Computed values

r²SCAN gives Ga2Rh4CoCr (#123) a DOS at EF of 0.39 per eV per atom.
r²SCAN gives Ru3Sc2Si (#194) a DOS at EF of 0.65 per eV per atom.
r²SCAN gives Pd4Ni3Fe (#12) a DOS at EF of 0.91 per eV per atom.
r²SCAN gives ZnFe3 (#65) a DOS at EF of 0.36 per eV per atom.
r²SCAN gives AuPt2Sc (#123) a DOS at EF of 0.078 per eV per atom.
r²SCAN predicts that SnHoLi (#186) has a DOS at EF of 0.17 per eV per atom.
r²SCAN gives Ga9Pd3Ca2 (#15) a DOS at EF of 0.15 per eV per atom.
r²SCAN gives Zn2Ni4Y3 (#12) a DOS at EF of 0.63 per eV per atom.
r²SCAN gives SrRh2B2 (Fddd) a DOS at EF of 0.18 per eV per atom.
r2SCAN+U gives RuNiSr2O6 (#87) a DOS at EF of 0.48 per eV per atom.
r²SCAN predicts that Y2PdPt (Pmc21) has a DOS at EF of 0.62 per eV per atom.
r²SCAN gives RhMg2Sc3 (#65) a DOS at EF of 0.61 per eV per atom.
r2SCAN+rVV10 gives Sc4GeBr6 (#55) a DOS at EF of 0.40 per eV per atom.
r²SCAN gives In2VTi3C2 (#156) a DOS at EF of 0.31 per eV per atom.
r²SCAN gives Pd4Te (#43) a DOS at EF of 0.65 per eV per atom.
r2SCAN+rVV10 predicts that GaHg3Br (#5) has a DOS at EF of 0.21 per eV per atom.
r²SCAN predicts that Ti4CoCu (P4/mmm) has a DOS at EF of 0.56 per eV per atom.
r²SCAN predicts that PtNiFeMo (#119) has a DOS at EF of 0.72 per eV per atom.
r²SCAN gives Cu2BaGe2 (#129) a DOS at EF of 0.49 per eV per atom.
r²SCAN gives LaPt3Si (P4mm) a DOS at EF of 0.62 per eV per atom.
r²SCAN gives AlPd5Y3 (#74) a DOS at EF of 0.54 per eV per atom.
r2SCAN+rVV10 predicts that ThY2Rb3S6 (#12) has a DOS at EF of 0.36 per eV per atom.
r²SCAN gives Zn2CuPd6 (#69) a DOS at EF of 0.39 per eV per atom.
r²SCAN predicts that BiSn4Ba3 (#140) has a DOS at EF of 0.58 per eV per atom.
r²SCAN gives Au4CaAs (#216) a DOS at EF of 0.40 per eV per atom.
r2SCAN+rVV10 gives Ba2AsTe4 (P21/m) a DOS at EF of 0.16 per eV per atom.
r²SCAN gives Al3AgY2 (#8) a DOS at EF of 0.46 per eV per atom.
r²SCAN predicts that MoNb2Ti4 (#2) has a DOS at EF of 1.17 per eV per atom.
r²SCAN gives Fe4Pd5Au (P4/mmm) a DOS at EF of 0.65 per eV per atom.
r²SCAN predicts that Au3Cu2Pd7 (#69) has a DOS at EF of 0.63 per eV per atom.
r²SCAN gives GaY3Si (#65) a DOS at EF of 0.38 per eV per atom.
r²SCAN gives Sc4SeS3 (Cmmm) a DOS at EF of 0.46 per eV per atom.